Calculated properties

| crystal | case | functional | remark | log10 of the uptake rate on Mo(110) over that on Ta2O5 (250 °C) | log10 of the uptake rate on Mo(110) over that on Ta2O5 (400 °C) | log10 of the uptake rate on Mo(110) over that on Ta2O5 (550 °C) |
|---|---|---|---|---|---|---|
| clean (110) surface of molybdenum in comparison with amorphous Ta2O5 bearing 4.7 OH per square nanometer | initial uptake of MoO2Cl2 after the inhibitor aniline (100 Pa; a layer with a one-molecule gap in each cell wherever it stays), P_prec = 10 Pa | transition-state theory on r2SCAN+rVV10 (no better than guessing on published processes) | this method missed its lab check on sticking probabilities; first steps on ideal surfaces, not a film's selectivity; one patch of a glass that a learned potential made; the slab has a lower form; this approach missed its lab check on selectivity; uptake on Mo(110) may be too high; uptake on Ta2O5 may be too low | 4.7 | 4.7 | 4.6 |